Computed values

Q: What does HSE06 give for a (100)-oriented surface of CaAuBi2 (space group I4/mmm, #139) (7.0 Å thick film)?
A: The calculated energy gap is 0.00 eV.

Task: estimate the LDA result for a freestanding sheet of ordered W0.75Mo0.25S2 (space group Pm, #6) (1L nanosheet).
Answer: CBM depth below vacuum 4.23 eV

Task: estimate the SOGGA result for a neutral As vacancy (site 2 of 4) in In6GaAs7 (space group I-4m2) (28-atom cell, from the pure elements) (remark: doubtful: it includes the strain energy of another functional's geometry).
Answer: E_f 2.40 eV

Q: What does r2SCAN+rVV10 give for a (001)-oriented surface of germanium dioxide (space group C2/m, #12) (19.6 Å thick film) (remark: doubtful: the cell isn't fully relaxed)?
A: The CBM depth below vacuum is 5.42 eV.

Task: estimate the HSE06 result for a (010)-oriented surface of Pb4SnS2Se3 (space group Cm, #8) (8.5 Å thick film).
Answer: CBM depth below vacuum 3.17 eV

Task: estimate the r2SCAN result for Ir4CuGa3 (space group I4/mmm, #139).
Answer: ΔHf -0.35 eV/atom

Q: What does PBEsol give for the (010) surface of LaZnAl (space group Pnma) (9.3 Å film)?
A: The electron work function is 3.43 eV.

Task: estimate the PET-MAD-S 1.6 (machine-learned potential) result for K3AgH4 (space group Imm2, #44).
Answer: ΔHf -0.13 eV/atom

Task: estimate the r2SCAN+SOC result for a neutral B interstitial in Ca2Pt3AuGe4 (space group P-4m2) (30-atom cell, from the pure elements) (remark: doubtful: it includes the strain energy of another functional's geometry).
Answer: E_f 2.22 eV

Task: estimate the vdW-DF2 result for Cu_Pd in CaPd2NiGa4 (space group R-3m, #166) (1 of 8 replaced) (remark: doubtful: it includes the strain energy of another functional's geometry).
Answer: substitution energy 0.89 eV

Task: estimate the HSE06 result for a (100)-oriented surface of Ti5PtZn2 (space group I4/mmm, #139) (9.5 Å thick film) (remark: doubtful: it includes the strain energy of another functional's geometry).
Answer: surface energy γ 1.87 J/m²

Task: estimate the PET-OMat-S (machine-learned potential) result for Ca4Ag3Bi (space group R-3m, #166).
Answer: arithmetic mean of the Voigt and Reuss shear moduli 16.66 GPa, Hill Young's modulus EH 43.01 GPa, elastic stiffness coefficient c11 61.70 GPa, elastic stiffness coefficient c12 24.84 GPa, elastic stiffness coefficient c13 22.77 GPa and elastic stiffness coefficient c33 47.31 GPa

Task: estimate the HSE06 result for a (110) slab of Sc2NiGa (roughly 9 angstroms thick, using the ordered phase's crystallographic axes).
Answer: electron work function 3.70 eV

Task: estimate the r2SCAN result for Cs2KIrO6 (space group Fm-3m, #225).
Answer: a 8.988 angstrom

Q: What does GW (G₀W₀@PBEsol) give for O_i^0 in Hg5O4Cl2 (space group Ibam, #72) (calculated in a cell of 44 atoms)?
A: The calculated widest band gap in the vicinity of the Fermi level is 0.941 eV and the calculated ε(lowest unoccupied) − ε(highest occupied) is 0.941 eV.

Q: What does mBEEF give for the (110) surface of Ti2In3 (space group P4/m) (9.5 Å film)?
A: The DOS near EF (about ±0.2 eV) is 0.925 states/eV per atom.